| Compound | Symmetry | Functional | Result |
|---|---|---|---|
| Ti5Zn | #189 | r2SCAN | magnetisation 0.008 T; spin polarisation at Fermi level -12 % |
| LaFe9Al4 | I4/mcm | r2SCAN | magnetisation 1.18 T; spin polarisation at Fermi level -23 % |
| V4Cr3Pt | #123 | r2SCAN | magnetisation 0.021 T; spin polarisation at Fermi level 79 % |
| CuSnH2F8 | #2 | r2SCAN+rVV10 | magnetisation 0.087 T |
| K3Bi2TiTe6 | C2/m | r2SCAN+rVV10 | magnetisation 0.028 T |
| CuMnZrS4 | #74 | r2SCAN | magnetisation 0.35 T; spin polarisation at Fermi level 99 % |
| Ac5NpN6 | #12 | r2SCAN | magnetisation 0.15 T; spin polarisation at Fermi level 26 % |
| Ca2Mn3CuGe4 | #115 | r2SCAN | magnetisation 0.25 T; spin polarisation at Fermi level 6 % |
| Mn3Pd20P6 | #225 | r2SCAN | magnetisation 0.13 T; spin polarisation at Fermi level -8 % |
| CuCr2PuO8 | #65 | r2SCAN+U | magnetisation 0.45 T; spin polarisation at Fermi level 100 % |
| Fe2IrGa | #123 | r2SCAN | magnetisation 1.35 T; spin polarisation at Fermi level -60 % |
| Ni5PdPt4 | P4/mmm | r2SCAN | magnetisation 0.56 T; spin polarisation at Fermi level -65 % |